First-principles data

Crystal; Symmetry; Case; Method; Cell volume per atom [Å3/atom]
PtNiGeSi; Pmn21; +2.4% biaxial strain in the (100) plane; PET-MAD-S 1.6 (machine-learned potential); 14.5
Mg4GeSiO8; P3m1; -; SevenNet-l3i5 (machine-learned potential); 11.1